First-principles data

- tetragonal Sn₂Rh (No. 140), T/K = 600: r2SCAN meta-GGA (remark: metallic, and in good metals electrons carry most of the heat; by r2SCAN, their part is 39 W/(m K) at 300 K; the lattice part leaves out scattering by electrons, so may be too high) lattice thermal conductivity (a) 1.1 W/(m K), lattice thermal conductivity (b) 1.1 W/(m K), lattice thermal conductivity (c) 1.4 W/(m K)
- orthorhombic GaAgTeS (No. 24): r2SCAN+rVV10 volume 25 Å³ per atom
- tetragonal Ru₂SrAs₂ (No. 139): r2SCAN meta-GGA plasma energy 3.4 eV, root mean square Fermi speed 0.53 ×10⁶ m/s, states of both spins at Fermi level 0.32 per eV per atom, electron phonon coupling lambda 0.34, transport electron phonon coupling 0.39, phonon energy below which half of the transport coupling lies 9.3 meV
- orthorhombic Zn₂CdMg₂Se₅ (No. 44): r2SCAN meta-GGA refractive indices for light polarised (along a) 2.343, refractive indices for light polarised (along b) 2.318, refractive indices for light polarised (along c) 2.328